Calculated properties

An O atom (in C4H10AlO; bonded to C and Al, and to Hf of the surface) of reacted AlMe2(OiPr) (split into C4H10AlO (on Hf and O) and CH3 (on Hf)) on bare (001) surface of monoclinic HfO2 (surface coverage 0.95 nm⁻²) was studied in r2SCAN ΔSCF on r2SCAN+rVV10 geometries (remark: not checked against measurements; the surface is metastable, as it has a lower form; other products may be lower), where its BE(O 1s) − BE(O 1s of O bonded to C and Al in AlMe2(OiPr) gas) equals 0.61 eV, its initial-state part of the O 1s shift (relative to O bonded to C and Al in gaseous AlMe2(OiPr)) equals 2.05 eV and its final-state (screening) part of the O 1s shift (relative to O bonded to C and Al in gaseous AlMe2(OiPr)) equals -1.44 eV.

The etch step HBr(g) → Br (on 1 Zr) + H (on 1 O), with the surface's Zr-F and Zr-F formed, and O-Zr and Zr-F parted (HBr splitting its H-Br bond, starting over Zr and O) on fluorinated monoclinic-phase ZrO2(-111), surface F density 18.0 nm⁻² (lateral cell size: 1.33 nm²) was studied in r2SCAN+rVV10 (remark: the saddle covers only a later part of the step; the surface is metastable, as it has a lower form), where its out-of-plane dipole change per cell at the transition state (relative to the surface before reaction, positive outwards) equals 0.16 e Å.

Within HSE06 on r2SCAN geometries, a Ga atom (bonded to 4 O at 1.84 to 1.92 Å) in amorphous Ga-Zn oxide (Ga:Zn = 1:2) (defect-free, quenched sample 7) (remark: such values missed their lab check; a learned potential made the glass) is found to have a gallium-71 quadrupolar coupling C_Q of 14.8 MHz.

Ni(111) under 3% biaxial compressive strain was studied in RPBE, where its d-band centre of top-layer Ni with respect to E_F equals -1.49 eV.